{"compound": "non-crystalline In-Zn oxide of metal composition In:Zn = 1:3", "system": "Zn atom (bonded to 4 O; 3.60 Å from the defect) at interstitial H (charge -1; as H on metal; nearest metals Zn at 1.6 Å, Zn at 1.7 Å, Zn at 2.7 Å, In at 2.9 Å and Zn at 3.2 Å)", "method": "r²SCAN", "remark": "not checked against measurements; a learned potential made the glass; usually not the lowest form at this charge; includes a lasting rearrangement of the glass; without the cell's charged background, about 0.2 eV higher per unit of positive charge; with the core hole its sign may differ", "initial-state zinc 1s core-electron binding energy minus its mean value in the film without defects [eV]": -0.51, "initial-state zinc 1s core-electron binding energy minus that of the same atom without the defect [eV]": -0.57}
{"compound": "amorphous form of InGaZnO4", "system": "metal atom (of those within 4 Å) whose 1s level changes most at an O vacancy (charge +2)", "method": "HSE06 on r²SCAN geometries", "remark": "such values missed their lab check, which had only other elements; a learned potential made the glass; some sites include a lasting rearrangement of the glass", "¹¹⁵In NMR quadrupolar coupling magnitude abs(C_Q), averaged over 24 In sites [MHz]": 270, "¹¹⁵In C_Q magnitude (min. of 24 In sites) [MHz]": 146, "¹¹⁵In C_Q magnitude (max. of 24 In sites) [MHz]": 420, "¹¹⁵In NQCC (C_Q) magnitude scatter (1σ, N = 24 In sites) [MHz]": 88, "mean abs(C_Q) of ¹¹⁵In bonded to 4 O (9 sites) [MHz]": 307, "mean abs(C_Q) of ¹¹⁵In bonded to 5 O (15 sites) [MHz]": 247}
{"compound": "gaseous HfCl3(OCH2CF3)", "system": "name: trichloro(2,2,2-trifluoroethoxo)hafnium", "method": "G0W0@ωB97X-D3(BJ)//ωB97X-D3(BJ)", "remark": "not checked against measurements", "electron binding energy of occupied level 7, numbered downward from the highest with degenerate levels taken together [eV]": 13.3, "electron binding energy of occupied level 8, numbered downward from the highest with degenerate levels taken together [eV]": 13.9, "electron binding energy of occupied level 9, numbered downward from the highest with degenerate levels taken together [eV]": 15.3, "electron binding energy of occupied level 10, numbered downward from the highest with degenerate levels taken together [eV]": 15.8, "electron binding energy of occupied level 11, numbered downward from the highest with degenerate levels taken together [eV]": 16.1, "electron binding energy of occupied level 12, numbered downward from the highest with degenerate levels taken together [eV]": 17.1}
{"compound": "a free-standing (101) film of 5 cation layers cut from tetragonal (P42/nmc) Hf0.5Zr0.5O2", "system": "indexed on a 3.6 × 3.6 × 5.2 Å cell, Hf and Zr in alternate planes, with 3 NH3 taken up on each face per 45 Å² cell", "method": "one-shot HSE06 on r²SCAN+rVV10 orbitals and geometries", "remark": "this method missed its lab check; it may have no barrier to the lower form; sensitive to the arrangement of H; only metastable; the k-mesh can miss a band edge", "E_vac − E_VBM(bulk) on the side with the higher vacuum level [eV]": 5.93}
{"compound": "fcc Rh Σ3(112)[1-10] symmetrical tilt grain boundary with Ag solute", "system": "most compressed Rh substitutional site, solute coverage 1/0.71 nm⁻²", "method": "r²SCAN", "remark": "this method missed its lab check", "energy of the segregated solute minus that of the solute on a substitutional site in bulk Rh [eV]": 0.05}
{"compound": "AlF3 in amorphous form", "system": "reaction Al* + 3 F* + 2 CO(g) → Al vacancy + AlF3(CO)2(g) at a top Al atom (originally bonded to 5 F), 1.39 nm² surface cell", "method": "HSE06-D3(BJ)//r²SCAN+rVV10", "remark": "not checked against measurements; one site of one small amorphous model", "ΔE_rxn per atom removed (overall reaction) [eV]": 2.86}
{"compound": "polar o-ZrO2 co-doped on the cation sublattice with Zn (3.12%) and W (3.12%)", "system": "zero stress, single Zr30ZnWO64 SQS cell, homogeneous polarization switching with polar and spacer layers interchanged", "method": "LDA", "remark": "not checked against measurements", "ΔE between final and initial polarization states, E_final − E_initial, with dopants kept on their original sites [meV per formula unit]": -1.1, "half the switched polarization along c [μC/cm2]": 55.6}
{"compound": "a shorted capacitor of polar (Pca21) Hf0.5Zr0.5O2 (001) between O-ended RuO2(100) electrodes", "system": "8 cation planes thick, ordered alloy, rutile RuO2 strained to fit the film, abrupt single-domain model, polarization counted from cubic fluorite, with 1/2 N added for each outermost cation at its top interface, polarized toward the top interface", "method": "r²SCAN+rVV10", "remark": "not checked against measurements; sensitive to spin; sensitive to spin in the reference capacitor; the reference film became distorted at an interface", "electron barrier shift ΔΦe at the upper interface (nonstoichiometric minus stoichiometric) [eV]": 1.21}
{"compound": "polar o-ZrO2 co-doped on the cation sublattice with Sr (3.12%) and Nb (6.25%)", "system": "σ = 0, Zr29Nb2SrO64 SQS (one configuration), homogeneous P reversal through Pbcm, O anions traversing the metal planes", "method": "r²SCAN+rVV10", "mean anion–cation relative displacement [Å]": 0.697, "effective charge per anion over the polarization reversal path [e]": -2.02}
{"compound": "monoclinic ZrO2", "space_group": "P21/c", "system": "Ti on Zr's site next to interstitial O, charge +1, spin 1/2, about C1 symmetry, nucleus: O with 1 O at 1.35 Å, 1 Ti at 2.11 Å and 2 Zr at 2.37 to 2.42 Å, 1.35 Å from the atom with the most spin", "method": "HSE06", "¹⁷O HFC principal value Aii (lowest in magnitude) [MHz]": 16.6, "oxygen-17 hyperfine interaction tensor eigenvalue with the middle absolute value [MHz]": 22.8, "¹⁷O A-tensor eigenvalue of largest magnitude [MHz]": -119, "core-polarization contribution to the ¹⁷O isotropic hyperfine coupling constant [MHz]": 36.7}
{"compound": "the aqueous equilibrium [Au(CH3N5)(OH)(H2O)2]²⁺ ⇌ [Au(CH3N5)(OH)2(H2O)]⁺ + H⁺", "system": "ligand, in any protonation state: 5-aminotetrazolate", "method": "DLPNO-CCSD(T)/CBS//B3LYP-D4 plus ωB97M-V/SMD solvation with no outer waters and a literature proton hydration energy", "remark": "the same calculation in ωB97M-V/SMD missed its lab check; the method's mean absolute error on like measurements is 4.4 log units", "acid ionization constant (pK_a) at 25 °C": -8.9}
{"compound": "β-Si3N4(0001) surface terminated with 6.0 NH2 and 6.0 NH per nm²", "system": "band of the bend of NH bonded to Ru and Si (mixed with the bend of CH bonded to two C and Ru; the higher in wavenumber of 2 such; one mode per cell) at the reacting site after the step N-H* + Ru(EtCp)(dmpd) → N-Ru(EtCp)* + Hdmpd (dmpd = 2,4-dimethylpentadienyl), cell area 1.5 nm²", "method": "rev-vdW-DF2", "remark": "such values missed their lab check in r2SCAN+rVV10; the product may have lower forms", "harmonic frequency [1/cm]": 1005}
{"compound": "beta-Ga2O3", "space_group": "C2/m", "system": "Cr-for-Ga substitution, octahedral Ga site, charge state +1, 2 unpaired electrons", "method": "HSE06", "remark": "its small supercell probably lowers the symmetry", "Cr self-force constant along the softest principal axis [eV/Å²]": 22.6, "intermediate principal value of the onsite force-constant tensor Φii of the chromium atom [eV/Å²]": 23.4, "maximum principal value of the onsite force-constant tensor Φii of the chromium atom [eV/Å²]": 26.8}
{"compound": "second intermediate in the aqueous cleavage of the Si-O bond of SiF3-OGa(OH)2(H2O) (a cluster model of a silicate of Ga) by HF2⁻", "system": "3 further explicit waters, etchant at 1 mol/L, associative path; at this point: adduct", "method": "ωB97M-V/SMD//B3LYP-D4", "Si-O Wiberg bond order (bond to the leaving group)": 0.62, "IAO-derived charge of the silicon center [e]": 2.06, "IAO charge on the leaving O [e]": -0.86}
{"compound": "amorphous InGaZnO_x (In/Ga/Zn molar ratio 10/1/1)", "system": "In atom (bonded to 5 O; 3.03 Å from the defect) at an O vacancy holding two H (charge 0; as two H on metals; the missing O was bonded to 3 In and 1 Ga; nearest metals Ga at 1.8 Å, In at 2.3 Å, In at 2.4 Å, In at 2.5 Å and In at 3.6 Å)", "method": "LAK on r²SCAN geometries", "remark": "such values missed their lab check, which had only other elements; a learned potential made the glass; includes a lasting rearrangement of the glass", "indium-115 quadrupolar coupling C_Q [MHz]": 198}
{"compound": "gaseous Ga(tBu)3", "system": "name: tris(tert-butyl)gallium", "method": "binary-encounter-Bethe (BEB) theory on Hartree-Fock orbitals with an ωB97M-V threshold", "remark": "this method missed its lab check", "peak electron-impact TICS [Å²]": 35.4}
{"compound": "amorphous TeO2 network", "system": "reaction Te-O + NH3 → Te-NH2 + H-O of one molecule with one Te-O bond, typical-bond average, N = 3", "method": "PBE0-D3(BJ) on r²SCAN+rVV10 geometries", "remark": "the same calculation in r2SCAN+rVV10 missed its lab check on reaction energies; a learned potential made the glass; many such bonds gave no path; at some sites the attacked bond doesn't fully break; at some sites the search may have missed a lower form", "energy change on reaction, starting from the free gas and the gas-free glass (negative when favoured) [eV]": 0.92}
{"compound": "an O vacancy near the interface of amorphous La2O3 on amorphous SiO2", "system": "4.0 Å into the amorphous La2O3 from interface 2, at a site bonded to 4 La", "method": "HSE06", "remark": "one site in one model", "net spin polarization N↑ − N↓ in charge state +1 [μ_B]": 1, "shortest distance between La atoms on opposite sides of the vacancy, charge state +1 [Å]": 3.87, "maximum Hirshfeld spin moment on a single atom (La), charge state +1 [μ_B]": 0.28}
{"compound": "CoAl", "space_group": "Pm-3m", "system": "strained along the (110) plane normal, no lateral cell relaxation", "method": "r²SCAN", "remark": "run without spin, though a magnetic state lies lower at the highest stress", "length of the most stretched Co–Al bond at 0% tensile strain [Å]": 2.442, "length of the most stretched Co–Al bond at 1.2% tensile strain [Å]": 2.462, "length of the most stretched Co–Al bond at 3% tensile strain [Å]": 2.491, "length of the most stretched Co–Al bond at 6% tensile strain [Å]": 2.541, "length of the most stretched Co–Al bond at 9% tensile strain [Å]": 2.591, "length of the most stretched Co–Al bond at 12% tensile strain [Å]": 2.641}
{"compound": "H* on Si-terminated tetragonal WSi2(112) pre-covered with 9.6 H nm⁻²", "system": "surface cell area 1.24 nm²", "method": "rev-vdW-DF2", "remark": "the layer rearranges into a higher form than its reference, and a lower one may exist", "shortest adsorbate-to-substrate H–W bond distance [Å]": 1.75}
{"compound": "bixbyite In2O3", "space_group": "Ia-3", "system": "N-for-O substitution next to a Sn-for-In substitution, charge +1, spin 1/2, on the In site with 6 O at a mean 2.18 Å, about C1 symmetry, nucleus: In with 5 O at 2.13 to 2.33 Å and 1 N at 2.22 Å, 2.22 Å from the atom with the most spin", "method": "HSE06", "remark": "the sign means little, as η is near 1", "indium-115 quadrupole coupling constant eQV_zz/h [MHz]": -77.4, "η": 0.93}
{"compound": "NbAl3", "space_group": "I4/mmm", "system": "Rh-for-Al substitution, lowest-energy inequivalent site, rich limits bounded by the elemental phases or spontaneous vacancy formation, competing compounds not considered", "method": "PBEsol on r²SCAN geometries", "remark": "not checked against measurements", "Rh impurity formation energy in the Nb-rich limit, referenced to bulk Rh [eV]": -0.54, "Rh impurity formation energy in the Al-rich limit, referenced to bulk Rh [eV]": 0.02}
{"compound": "amorphous SiO2 on amorphous InGaZnO4", "system": "O atom (bonded to 1 Zn at 1.96 Å and 2 In at 2.09 to 2.11 Å; 1.5 Å from the defect's centre; 2.3 Å into the amorphous InGaZnO4 from the interface) at a Ga vacancy with added H (charge -2; 3.0 Å into the amorphous InGaZnO4 from the interface) in a stack", "method": "HSE06 ΔSCF", "remark": "atoms' shifts narrowly missed their lab check; one small model of the interface; includes a wider rearrangement of the stack", "O 1s XPS peak shift toward higher binding energy from the average position inside the amorphous InGaZnO4 before the defect is introduced [eV]": -0.48}
{"compound": "theta-Al2O3", "system": "Si-for-Al substitution next to a H interstitial, charge +1, spin 1/2, on the Al site with 4 O at a mean 1.77 Å, about C1 symmetry, nucleus: O with 1 Si at 1.66 Å and 2 Al at 1.81 to 1.91 Å, 2.47 Å from the atom with the most spin", "method": "r²SCAN on HSE06 geometries", "remark": "this charge is never the stable one", "quadrupolar coupling constant χ of oxygen-17 [MHz]": 4.54, "net spin within the atom's Voronoi cell [electrons]": 0.052}
{"compound": "P42/mnm SnO2 with [Te_Sn] = 1.1×10²¹ cm⁻³ (4.17% of Sn sites)", "system": "neutral dopants in a periodic supercell, undoped r2SCAN lattice parameters, without SOC", "method": "LAK on r²SCAN geometries", "remark": "not checked against measurements", "ΔE_VBM (doped minus undoped, host cores aligned) [eV]": -0.023, "unfolded weight at the valence band edge Ev [%]": 99, "Te-projected weight of the valence-band edge [%]": 0.0}
{"compound": "vapor-phase conversion of Pt(CH3)2(CO) and N2O to PtO(CH3)2(CO) and N2 via oxygen transfer", "method": "ωB97M-V//ωB97X-D3(BJ)", "remark": "this method missed its lab check on transition metals' reaction enthalpies", "enthalpy change from reactants to products at 298 K [kJ mol⁻¹]": -50.3, "reaction Gibbs energy ΔrG at 100 °C and 1 bar [kJ mol⁻¹]": -48.2, "reaction Gibbs energy ΔrG at 200 °C and 1 bar [kJ mol⁻¹]": -48.0, "reaction Gibbs energy ΔrG at 300 °C and 1 bar [kJ mol⁻¹]": -48.0, "reaction Gibbs energy ΔrG at 400 °C and 1 bar [kJ mol⁻¹]": -48.0}
{"compound": "amorphous In-Ga-Zn oxide (In:Ga:Zn = 3:1:2)", "system": "nearest metal to an H on metal at an O vacancy holding one H (charge +1)", "method": "LAK ΔSCF on r²SCAN geometries", "remark": "not checked against measurements; a learned potential made the glass; some sites include a lasting rearrangement of the glass", "dispersion (1 s.d.) of zinc 2p core-level shifts among the 9 such sites occupied by zinc [eV]": 0.18}
{"compound": "a free-standing (001) film of 6 cation layers cut from monoclinic (P21/c) Hf0.5Zr0.5O2", "system": "Hf and Zr in alternate planes, 2×1 cell, bare, doped with 1 La for Hf and 1 F for O per 53 Å² cell, dopants in the middle layers", "method": "r²SCAN on r²SCAN+rVV10 geometries", "remark": "not checked against measurements; its sign can depend on which middle layer the dopants took", "change in the vacuum-level step ΔE_vac due to doping (high-E_vac minus low-E_vac surface, labeled before doping) [eV]": -0.04}
{"compound": "amorphous In-Ga-Zn oxide (In:Ga:Zn = 3:1:1)", "system": "In atom (bonded to 6 O; 3.99 Å from the defect) at an O vacancy with one H 2.1 Å away (charge -1; as H on metal; the missing O was bonded to 1 In and 3 Zn; the metals nearest to the vacant site are Zn at 1.6 Å, Zn at 1.9 Å, In at 2.0 Å, Zn at 2.7 Å and Zn at 3.3 Å)", "method": "r²SCAN", "remark": "such values missed their lab check, which had only other elements; a learned potential made the glass; it may ionize in a larger cell; metals trap two of the electrons, and in HSE06 such forms are almost never as stable as charge +1", "indium-115 quadrupolar coupling C_Q [MHz]": 138, "quadrupole asymmetry parameter η": 0.73}
{"compound": "bare Ta(110) substrate", "system": "ordered monolayer of the alcohol C18H38O (R-OH → RO* + ½ H2, R = octadecyl)", "method": "rev-vdW-DF2", "remark": "not checked against measurements; a small difference, which magnifies errors", "ΔE_rxn per additional molecule for a coverage change from 3.72 to 4.35 nm⁻² (exothermic if negative) [eV]": -3.1, "ΔE_rxn per additional molecule for a coverage change from 4.35 to 5.21 nm⁻² (exothermic if negative) [eV]": -3.4}
{"compound": "methylated silica glass (SiCOH) with three Si atoms per methyl group (simulation cell Si30C10O55H30)", "system": "reaction Si-O + CH3OH → Si-OCH3 + H-O of one molecule with one Si-O bond, local geometry of one site selected for a low transition state: Si–O 1.63 Å, Si–O–Si 126°, 4 O nearest neighbours at the attacked Si, 2 Si at the leaving O", "method": "transition-state theory on r²SCAN+rVV10", "remark": "not checked against measurements; the glass is a bond-switching model; no tunnelling or back reaction", "base-10 logarithm of the ZPE-inclusive rate prefactor in s⁻¹ at 25 °C": 12.8, "log10 of the rate constant in s⁻¹ from the pre-reaction complex at 400 °C": 5.5, "reaction rate per bond at 400 °C in equilibrium with a gas reservoir at 1 bar (log10 of the value in s⁻¹)": 2.7, "base-10 logarithm of the ZPE-inclusive rate prefactor in s⁻¹ at 400 °C": 11.8, "log10 of the rate constant in s⁻¹ from the pre-reaction complex at 900 °C": 7.9, "reaction rate per bond at 900 °C in equilibrium with a gas reservoir at 1 bar (log10 of the value in s⁻¹)": 3.7}
{"compound": "amorphous InGaZnO_x (In/Ga/Zn molar ratio 3/2/1)", "system": "O atom (bonded to 4 In at 2.19 to 2.24 Å), pristine, quenched model 7", "method": "r²SCAN", "remark": "such values missed their lab check; a learned potential made the glass", "¹⁷O QCC (C_Q) [MHz]": 2.36, "quadrupole asymmetry parameter η": 0.66}